Calculated properties

With vdW-DF2, we obtain for a film with its surfaces parallel to the (110) planes of TiTe4 (titanium telluride) (about 14 Å thick) a DOS within ~0.2 eV of EF of 0.298 states/eV per atom. With DFT (PBEsol), we obtain for Hf2Te3 (hafnium telluride) (R-3) a volume per atom of 26.7 Å³ per atom.